Compound & Symmetry & Case & measured & Theory & Remark & Result \\
\hline
CaLaCuTe3 & P21/m & (010) surface, 4.3 Å film & - & PBEsol & - & specific surface energy 0.45 J/m² \\
Ga1 La1 Rh1 & P4/nmm, no. 129 & (100) slab, 6.4 Å film & - & HSE06 & - & theoretical VBM–CBM gap 0.00 eV \\
β-TaNO & P2$_{1}$/c, no. 14 & $\mathrm{Se_{Ta}}$ center, 1 in 8 & undoped TaNO (P21/c): band gap 2.5 eV & PBEsol & doubtful: the moment doesn't fit the electron count, so bands are partly filled on this k-mesh & theoretical maximum gap around the Fermi energy 1.441 eV; theoretical occupied-unoccupied gap 0.000 eV \\
MgYPdAu & F-43m & - & - & PET-OMAD-S (machine-learned potential) & - & formation energy from the elements -0.78 eV per atom \\
Mo1 N1 Ta1 & P4/nmm, no. 129 & $\mathrm{Hf_{Mo}}$ center, 1 in 8 & - & r²SCAN & - & lattice constant a 3.092 Å; c-axis lattice parameter 7.849 Å; average distance from the impurity site to its closest neighbour 2.295 Å; volume change per atom 1.420 % \\
Ag2 Sr1 Zn1 & R-3m, no. 166 & - & - & r2SCAN+SOC & - & average DOS within approximately ±0.2 eV of the Fermi level 0.425 states/eV per atom; Fermi-surface average of v$_{F}$ 7.879 10⁵ m/s \\
Ga1 Ge1 Ni2 O6 & R3, no. 146 & $\mathrm{Fe_{Ga}}$ center, 1 in 4 & - & r²SCAN & - & substitution energy 1.15 eV \\
As1 O6 Pb1 V1 & P312, no. 149 & - & - & r²SCAN & - & formation energy from the elements -1.80 eV per atom \\
Ag3 Ba1 Y2 & P4/mmm, no. 123 & - & - & EV93 & - & average DOS within approximately ±0.2 eV of the Fermi level 0.746 states/eV per atom \\
2H-BaNiO3 & P63/mmc & Br substituting for O, 2.78% Br & - & PBEsol & - & theoretical occupied-unoccupied gap 0.217 eV \\
Ga1 Mg1 Ni2 & P4/mmm, no. 123 & - & - & r2SCAN+rVV10 & - & atomic volume 12.7 Å^3/atom \\
Br4 Cd1 Ge1 & C2/m, no. 12 & ultrathin sheet, 1 layer & - & HSE06 & - & theoretical minimum direct band gap 3.965 eV \\